Simulation summary

When a neutral Se interstitial in Bi2O2Se (I4/mmm) (25-atom cell) is calculated with GGA-PBEsol, the largest displacement magnitude among host-lattice atoms is 1.102 Å.

When orthorhombic HfZr3CN3 (Pmmm) is calculated with r²SCAN, the cell parameter a is 3.258 Å, the unit-cell edge length b is 4.593 Å and the cell parameter along the c axis is 6.527 Å.

We ran GGA-PBE on a 2D sheet of monoclinic Sn3S2Se4 (C2/m) (number of layers: 1) (remark: doubtful: it includes the strain energy of another functional's geometry) and found that its ΔH_f is -0.34 eV per atom.

When the orthorhombic TiTaSi4 (0 1 0) surface (Amm2) (slab thickness = 5.3 Å) is calculated with GGA-PBE, the N(E) within ~0.2 eV of E_F is 0.656 states/eV per atom.

We ran GGA-PBE on the orthorhombic Ti2Ni2GeSi (1 0 0) surface (Pmn2_1) (slab thickness = 7.4 Å) and found that its N(E) within ~0.2 eV of E_F is 1.068 states/eV per atom.

We ran GGA-PBE on monoclinic SnIn (C2/m) (remark: doubtful: it includes the strain energy of another functional's geometry) and found that its ΔH_f is 0.04 eV per atom.

We ran GGA-PBE on SnSi3CGe3 (P1) and found that its cell parameter a is 3.878 Å, its unit-cell edge length b is 6.630 Å and its cell parameter along the c axis is 6.705 Å.

We ran r²SCAN on a neutral nitrogen vacancy (next to 3 Al and 3 Ga) in trigonal GaAl2N3 (P-3m1) (24-atom host supercell) (remark: doubtful) and found that its total spin moment per cell is 0.125 μB and its largest atomic spin magnetic moment is 0.013 μB.